DFT results

compound	system	functional	result
the first transition state in the aqueous cleavage of the Al-N bond of Al(NH2)2(NH3)-NHAl(NH2)2(NH3) (a cluster model of AlN) by HF2⁻	3 further explicit waters, etchant at 1 mol/L, a path on which the metal first binds the new group; at this point: Al-F forms	ωB97M-V/SMD//B3LYP-D4	Al-N WBO (bond to leaving group) 0.45; q_IAO(central Al) 1.36 e; net atomic charge of the leaving N from IAO population analysis -1.00 e; forming-bond Al–F Wiberg index 0.13
first TS of the aqueous AlCl2(H2O)-NH2 + H3PO4 reaction (Al-N bond breaking, cluster model of AlN)	3 further explicit waters, etchant at 1 mol/L, a path on which the metal first binds the new group; at this point: Al-O forms	ωB97M-V/SMD//B3LYP-D4	Al-N WBO (bond to leaving group) 0.40; q_IAO(central Al) 1.23 e; net atomic charge of the leaving N from IAO population analysis -0.82 e; forming-bond Al–O Wiberg index 0.06
aqueous-phase intermediate of the oxidation of Al(OH)2(H2O)-NH2, an AlN cluster model, at its Al-N bond by H2O2	3 further explicit waters, etchant at 1 mol/L, multistep oxidation; at this point: with the bond whole and a new group other than water on the metal	ωB97M-V/SMD//B3LYP-D4	Al-N WBO (bond to leaving group) 0.35; q_IAO(central Al) 1.46 e; net atomic charge of the leaving N from IAO population analysis -0.80 e